DFT results

At the DD-PBE0 level, an O vacancy in amorphous InGaZnO4 (cooled at 3 K/ps) (168-atom sample no. 3) (remark: a learned potential made the glass; not checked against measurements) shows an E_CBM − ε(+2/0), each charge state in its own ground-state site of 0.23 eV.
According to HISS, H interstitial in amorphous In-Ga-Zn-O (In:Ga:Zn = 4:1:1) (174-atom model no. 4) (remark: a learned potential made the glass; not checked against measurements) has a (+1/-1) transition level below the conduction band minimum (most stable site for each charge state, hydride only for charge -1) of -0.77 eV and an E_CBM − ε(+1/-1), each charge state in its own ground-state site of -0.59 eV.
At the r2SCAN level, the O-site F dopant in amorphous InGaZnO (In/Ga/Zn = 1/1/2) (O site, originally CN = 3 with r(O–Ga) = 1.80, 1.88 Å and r(O–Zn) = 1.96 Å) (remark: a learned potential made the glass; not checked against measurements; one site in one model; in a larger cell the conduction band may take its electrons) shows a (1−/1+) level's depth below the conduction band minimum of -0.63 eV.
At the r2SCAN level, the O-site N dopant in amorphous InGaZnO (In/Ga/Zn = 2/1/2) (original O-site coordination: 1 Ga + 2 In at 1.90, 2.04 and 2.11 Å, respectively) (remark: a learned potential made the glass; not checked against measurements, and a related check on crystals missed; the RPA puts such levels lower in energy; one site in one model) shows a (1−/1+) level's depth below the conduction band minimum of 0.75 eV.
According to r2SCAN, the O-site F dopant in amorphous InGaZnO (In/Ga/Zn = 1/3/2) (original O-site coordination: 1 Ga + 2 In at 1.87, 2.07 and 2.07 Å, respectively) (remark: a learned potential made the glass; not checked against measurements; one site in one model; the ion has left its site, so it's more like an interstitial near a neutral vacancy) has a (1−/1+) level's depth below the conduction band minimum of -0.55 eV.
According to r2SCAN, V_O defect in amorphous In-Ga-Zn oxide, In/Ga/Zn = 10/1/1 (177-atom model no. 4) (remark: a learned potential made the glass; not checked against measurements; the RPA puts such levels lower in energy; the neutral vacancy may ionise in a larger cell) has an E_CBM − ε(+2/0), each charge state in its own ground-state site of -0.75 eV.
At the HSE06 (relaxed in HSE06) level, O interstitial in amorphous In-Ga-O (In:Ga = 2:1) (site forming a peroxide in charge state 0, one O bonded to Ga (1.90 Å) and In (2.28 Å), the other to Ga (1.89 Å) and In (2.48 Å)) (remark: a learned potential made the glass; not checked against measurements, and a related check on crystals missed; one site in one model; a lower form of another sort isn't counted; the glass itself moved as HSE06 relaxed it) shows a (1−/0) level's depth below the conduction band minimum of 0.32 eV, a (2−/1−) level's depth below the conduction band minimum of 1.14 eV, a (1−/0) level relative to the valence band maximum of 2.01 eV and a (2−/1−) level relative to the valence band maximum of 1.20 eV.
At the HSE06 (relaxed in HSE06) level, H interstitial in amorphous In-Zn-O (In:Zn = 1:2) (156-atom model no. 1) (remark: a learned potential made the glass; not checked against measurements; the RPA puts such levels lower in energy) shows a (+1/-1) transition level below the conduction band minimum (most stable site for each charge state, hydride only for charge -1) of -1.02 eV and an E_CBM − ε(+1/-1), each charge state in its own ground-state site of -0.85 eV.
At the HSE06 (relaxed in HSE06) level, O interstitial in amorphous In-Ga-O (In:Ga = 3:1) (site with a peroxide configuration at q = 0, O–Ga = 1.90 Å and O–In = 2.24, 2.45 Å on one O, O–In = 2.18, 2.28 Å on the other) (remark: a learned potential made the glass; not checked against measurements, and a related check on crystals missed; the RPA puts such levels lower in energy; one site in one model) shows a (2−/0) level's depth below the conduction band minimum of 0.61 eV.
According to r2SCAN, H interstitial in amorphous In-W-O (In:W = 14:1) (156-atom model no. 1) (remark: a learned potential made the glass; not checked against measurements; the RPA puts such levels lower in energy) has a (+1/-1) transition level below the conduction band minimum (most stable site for each charge state, hydride only for charge -1) of -1.37 eV and an E_CBM − ε(+1/-1), each charge state in its own ground-state site of -1.07 eV.
At the DD-PBE0 level, one N atom replacing one O atom in amorphous In-Zn oxide (In:Zn atomic ratio 1:3) (at an O site with original Zn–O bond lengths of 1.96, 1.96, 2.00 and 2.05 Å) (remark: a learned potential made the glass; not checked against measurements, and a related check on crystals missed; one site in one model) shows a (1−/1+) level's depth below the conduction band minimum of 1.27 eV and a (1−/1+) level relative to the valence band maximum of 1.57 eV.
At the DD-PBE0 level, O interstitial in amorphous Ga-Zn-O (Ga:Zn = 1:5) (where at net charge 0 the defect is a peroxide dumbbell, its two O ends bound to Zn at 1.90/1.97 Å and 2.07/2.08 Å respectively) (remark: a learned potential made the glass; not checked against measurements, and a related check on crystals missed; one site in one model) shows a (2−/0) level's depth below the conduction band minimum of 1.58 eV and a (2−/0) level relative to the valence band maximum of 1.96 eV.